DFT results

rutile tin(IV) oxide, In substituting for Sn, in its lowest form at each charge / DFT (r2SCAN) (remark: not checked against measurements) / relaxation volume in charge state -1 with the Fermi level at the valence band maximum: 4.8 Å3 / relaxation volume at charge -1, Fermi level at the bottom of the conduction band: -3.8 Å3 / formation energy shift per percent of tensile biaxial (001) strain, q = -1, at EF = EV: -72 meV/% / slope of defect formation energy vs. tensile strain, uniaxial stress along [100], charge -1, Fermi level at the valence band edge: -14 meV/%
aluminium nitride, Ti–H complex (Ti_Al–H_i), in its lowest form at each charge / hybrid DFT (HSE06) (remark: not checked against measurements) / relaxation volume of the defect with charge 0: 5.5 Å3 / dE_f/dε for biaxial strain in the (001) plane, tension positive, q = 0: -93 meV/% / minimum ∂E_form/∂ε over orientations, uniaxial tension along [100] with lateral relaxation, charge state 0: -37 meV/% / dE_f/dε for uniaxial stress ∥ [100] (ε > 0 in tension, q = 0, max. over orientations): -25 meV/%
β-trisilicon tetranitride (P6_3/m), B–P complex (B_Si–P_Si), in its lowest form at each charge / hybrid DFT (HSE06) (remark: not checked against measurements) / relaxation volume in charge state +1 with the Fermi level at the valence band maximum: -9.8 Å3 / relaxation volume at charge +1, Fermi level at the bottom of the conduction band: -7.6 Å3
tetragonal tungsten silicide (I4/mmm), B hopping between interstitial positions, at the highest saddle for diffusion in three dimensions, B next to 2 Si and 2 W, host Si displaced off the lattice sites / DFT (r2SCAN) (remark: rough, from a coarse k-mesh) / relaxation volume ΔV_rel: 12.9 Å3
gallium(III) antimonide, H at an interstitial site, in its lowest form at each charge / DD-r²SCAN (remark: not checked against measurements) / relaxation volume in charge state +1 with the Fermi level at the valence band maximum: 15.7 Å3 / relaxation volume at charge +1, Fermi level at the bottom of the conduction band: 38.9 Å3 / formation energy shift per percent of tensile biaxial (001) strain, q = +1, at EF = EV: -62 meV/% / dE_f/dε for uniaxial stress ∥ [110] (ε > 0 in tension, q = +1, EF = E_VBM, min. over orientations): -39 meV/% / maximum strain derivative of the defect formation energy over orientations, uniaxial tension along [110], charge state +1, Fermi level at the VBM: -21 meV/%
cubic Y2O3 (Ia-3), N on O's site, in its lowest form at each charge / DD-r²SCAN (remark: not checked against measurements) / relaxation volume of the defect with charge 0: 3.0 Å3
gallium mononitride, Sc–vacancy complex (Sc_Ga–v_Ga), in the lowest form on its migration path / DFT (r2SCAN) (remark: a rival form or path lies close; not checked against measurements) / relaxation volume in charge state -3 with the Fermi level at the valence band maximum: 9.0 Å3 / relaxation volume at charge -3, Fermi level at the bottom of the conduction band: -8.1 Å3
orthorhombic nickel monosilicide (Pnma), B at an interstitial site / DFT (r2SCAN) / relaxation volume in a 192-site supercell: 5.8 Å3 / nearest defect atom–Ni distance: 2.10 Å / net atomic charge of the B defect atom from Bader analysis: -1.10 e
elemental silicon, Be at an interstitial site, in its lowest form at each charge / DFT (r2SCAN) / relaxation volume in charge state +2 with the Fermi level at the valence band maximum: 4.0 Å3 / relaxation volume at charge +2, Fermi level at the bottom of the conduction band: -1.7 Å3 / formation energy shift per percent of tensile biaxial (001) strain, q = +2, at EF = EV: -31 meV/% / slope of defect formation energy vs. tensile strain, uniaxial stress along [110], charge +2, Fermi level at the valence band edge: -14 meV/%
hexagonal carborundum (P6_3mc), carbon occupying the silicon site at a triple Shockley fault with (5,3) stacking on the (0001) plane, 4H polytype, Zhdanov numbers counted towards the Si face, charge 0 / r²SCAN (VASP) / relaxation volume at a bulk-like site far from the fault plane: -9.7 Å3
rutile GeO2 (P42/mnm), interstitial As, in the lowest form on its migration path / DFT (PBEsol) (remark: a rival form or path lies close; not checked against measurements) / relaxation volume in charge state +3 with the Fermi level at the valence band maximum: 24.8 Å3 / relaxation volume at charge +3, Fermi level at the bottom of the conduction band: 49.5 Å3
magnesium monoxide, Na–vacancy complex (Na_Mg–v_Mg), in its lowest form at each charge / hybrid DFT (HSE06) (remark: not checked against measurements) / relaxation volume in charge state +1 with the Fermi level at the valence band maximum: 8.3 Å3 / relaxation volume at charge +1, Fermi level at the bottom of the conduction band: 18.7 Å3